| Crystal | System | Method | Remark | Longest O-O bond length within the adsorbate [Å] |
|---|---|---|---|---|
| O₃(ads) on PhEt/Ru(101̄5) (PhEt coverage 1.8 nm⁻²) | 1.69 nm² cell, PhEt: ethylbenzene | rev-vdW-DF2 | includes a transfer of charge that depends on the cell, and is probably overstated; an adsorbed state may be short-lived; only a state on top of the layer, and a chemisorbed one may have been missed; it may split as it lands | 1.34 |